| Formula | Case | Functional | Remark | Result |
|---|---|---|---|---|
| MgF2(110) facet | ligand transfer F* + BCl3 → Cl* + BFCl2, which hands Cl to a top Mg atom (originally bonded to 5 F), 1.58 nm² cell | r2SCAN+rVV10 | not checked against measurements; the ligand ends on another atom | reaction energy (from the separated reactants to the separated products) -0.26 eV |
| α-cristobalite SiO2(101), θ(F) = 4.9 nm⁻² | etch step (*O)2SiF2 + H(g) → (*O)SiHF2 + *O• (H• breaking the Si-O back bond, from the Si side; once the site has reacted with 1 HF), 1.63 nm² cell | rev-vdW-DF2//r2SCAN+rVV10 | not checked against measurements; other bonds change too | reaction energy (from the separated reactants to the product) 1.53 eV |
| the reaction Ir(CH2CHCH2)2* + H* → Ir(CH2CHCH2)* + CH3CHCH2* on Ir(111) | - | r2SCAN+rVV10//rev-vdW-DF2 | this method puts whole depositions too far uphill | reaction energy (each species adsorbed separately) 0.34 eV |
| the reaction CH3C(CH)C(CH2)(CH3)O* + O* → CH3C(C)C(CH2)(CH3)O* + OH* on Ru(0001) | - | optB88-vdW//rev-vdW-DF2 | not checked against measurements | reaction energy (each species adsorbed separately) 0.16 eV |